Simulation summary

compound, system, functional, remark, result
α-cristobalite SiO₂(101) slab with 4.9 single Si–OH groups per square nanometer of surface, "reaction O-H* + POCl3 → O-POCl2* + HCl (first ligand exchange), 1.63 nm² supercell", transition-state theory on r2SCAN+rVV10, this method missed its lab check on barriers, "log10 of the rate of crossing the barrier in s⁻¹ (from the gas at 1 Torr, per free site, 100 °C) -12.2; log10 of the rate of crossing the barrier in s⁻¹ (from the gas at 1 Torr, per free site, 200 °C) -9.7; log10 of the rate of crossing the barrier in s⁻¹ (from the gas at 1 Torr, per free site, 300 °C) -8.0; log10 of the rate of crossing the barrier in s⁻¹ (from the gas at 1 Torr, per free site, 400 °C) -6.8; log10 of the rate constant of crossing the barrier in s⁻¹ (from the adsorbed state, 100 °C) -8.8; log10 of the rate constant of crossing the barrier in s⁻¹ (from the adsorbed state, 200 °C) -4.5"
H-terminated Ge(001)-(2×1), "reaction SiHCl3(g) + H* → SiHCl2* + HCl(g) (exchange with a surface group; the two bonds swap partners) at a surface Ge atom, 2.56 nm² surface cell", transition-state theory on ωB97M-V//r2SCAN+rVV10 with a CCSD(T) cluster correction, not checked against measurements, "log10 of the rate of crossing the barrier in s⁻¹ (from the gas at 1 Torr, per free site, 300 °C) -12.4; log10 of the rate of crossing the barrier in s⁻¹ (from the gas at 1 Torr, per free site, 400 °C) -10.2; log10 of the rate of crossing the barrier in s⁻¹ (from the gas at 1 Torr, per free site, 500 °C) -8.6; log10 of the rate constant of crossing the barrier in s⁻¹ (from the adsorbed state, 300 °C) -4.4; log10 of the rate constant of crossing the barrier in s⁻¹ (from the adsorbed state, 400 °C) -1.8; log10 of the rate constant of crossing the barrier in s⁻¹ (from the adsorbed state, 500 °C) 0.1"
slab of Si(111) whose top-layer atoms are each capped with one Br, "etch step (*Si)3SiBr + H2O(g) → (*Si)3Si(OH) + HBr(g) (H2O replacing Br), 1.15 nm² surface cell", transition-state theory on RPBE//r2SCAN+rVV10, r2SCAN+rVV10 missed its lab check on barriers; a higher saddle may lie on the way, "log10 of the rate of crossing the barrier in s⁻¹ (from the gas at 1 Torr, per free site, 25 °C) -34.0; log10 of the rate of crossing the barrier in s⁻¹ (from the gas at 1 Torr, per free site, 250 °C) -18.8; log10 of the rate of crossing the barrier in s⁻¹ (from the gas at 1 Torr, per free site, 600 °C) -10.6"